crystal	symmetry	functional	remark	result
As2S2Se	R3m	r2SCAN+D3(BJ)	doubtful	hole effective mass (harmonic mean over directions) 1.201 m₀
AlIn5N6	P3m1	DFT (PBEsol)	-	average volume per atom 14.7 A^3/atom